Simulation summary

According to PBEsol ΔSCF on r2SCAN+rVV10 geometries, a surface Al atom (bonded to 3 O, and to C of the adsorbate; 0.1 Å below the adsorbate-free surface's top heavy atom) beside intact adsorbed AlMe3 on bare a-Al2O3 surface (adsorption density 0.90 nm⁻²) (remark: its lab check passed, but had no case like this; one small patch, and a learned potential made the glass; at best metastable, as a reacted form is lower) has an Al 2p3/2 core-level shift with respect to the substrate line of -0.42 eV.